Compound	System	Functional	Remark	Result
a free-standing (101) film of 6 cation layers cut from rutile (P42/mnm) TiO2	2×1 cell, with 2 NH3 taken up on each face per 50 Å² cell	r²SCAN+rVV10	not checked against measurements	mean cation q_Bader (cation layer 1 from the surface, two-face average) 2.29 e; mean cation q_Bader (cation layer 2 from the surface, two-face average) 2.35 e; mean cation q_Bader (cation layer 3 from the surface, two-face average) 2.36 e
a free-standing (101) film of 5 cation layers cut from tetragonal (P42/nmc) ZrO2	indexed on a 3.6 × 3.6 × 5.2 Å cell, with 3 HCl taken up on each face per 45 Å² cell	r²SCAN+rVV10	not checked against measurements	mean cation q_Bader (cation layer 1 from the surface, two-face average) 2.64 e; mean cation q_Bader (cation layer 2 from the surface, two-face average) 2.68 e; mean cation q_Bader (cation layer 3 from the surface, two-face average) 2.68 e
slab model of the orthorhombic Pca21 HfO2 (111) surface (free-standing, 2 cation layers)	polar axis c, with 1 × (OH⁻ added on the positive face and H⁺ added on the negative face) per 45 Å² cell	r²SCAN+rVV10	not checked against measurements	mean QTAIM charge of the cations in cation plane 1 from the surface at the positive end of the polarization 2.64 e; mean QTAIM charge of the cations in cation plane 2 from the surface at the positive end of the polarization 2.64 e
m-Hf0.5Zr0.5O2 (111) slab in vacuum (P21/c, 8 cation layers)	Hf and Zr in alternate planes, bare	r²SCAN+rVV10	not checked against measurements	mean cation q_Bader (cation layer 1 from the surface, two-face average) 2.63 e; mean cation q_Bader (cation layer 2 from the surface, two-face average) 2.66 e; mean cation q_Bader (cation layer 3 from the surface, two-face average) 2.66 e; mean cation q_Bader (cation layer 4 from the surface, two-face average) 2.66 e
freestanding (0001)-oriented α-Al2O3 (corundum structure, R-3c) film 8 cation layers thick	indexed on a 4.8 × 4.8 × 13.0 Å cell, with 3 H2O taken up on each face per 20 Å² cell	r²SCAN+rVV10	not checked against measurements	mean cation q_Bader (cation layer 1 from the surface, two-face average) 2.52 e; mean cation q_Bader (cation layer 2 from the surface, two-face average) 2.52 e; mean cation q_Bader (cation layer 3 from the surface, two-face average) 2.52 e; mean cation q_Bader (cation layer 4 from the surface, two-face average) 2.52 e
free-standing (110) film of 11 cation layers cut from zinc blende (F-43m) GaN	indexed on a 4.5 × 4.5 × 4.5 Å cell, bare	r²SCAN+rVV10	not checked against measurements	mean cation q_Bader (cation layer 1 from the surface, two-face average) 1.52 e; mean cation q_Bader (cation layer 2 from the surface, two-face average) 1.60 e; mean cation q_Bader (cation layer 3 from the surface, two-face average) 1.60 e; mean cation q_Bader (cation layer 4 from the surface, two-face average) 1.61 e; mean cation q_Bader (cation layer 5 from the surface, two-face average) 1.61 e; mean cation q_Bader (cation layer 6 from the surface, two-face average) 1.61 e